Compound & Symmetry & Method & Result \\
\hline
C11H14Cl2F4N2OOs & P-1 & r2SCAN+rVV10 & electric field gradient V_zz at O -14.1 ×10²¹ V/m²; EFG asymmetry parameter η at the O site 0.82; magnitude of e²qQ/h at the O site 8.70 MHz; max. NQR freq. (O) 2.37 MHz \\
LaZrGe3 & P63/mmc & r2SCAN & magnitude of e²qQ/h at the Zr site 17.0 MHz; max. NQR freq. (Zr) 5.11 MHz; electric field gradient V_zz at Ge -3.67 ×10²¹ V/m²; EFG asymmetry parameter η at the Ge site 0.35; magnitude of e²qQ/h at the Ge site 17.4 MHz; max. NQR freq. (Ge) 2.87 MHz \\